Q: What does r2SCAN give for Ca₂Ag₉Zn₃ [C222, No. 21]?
A: The formation enthalpy is -0.16 eV/atom.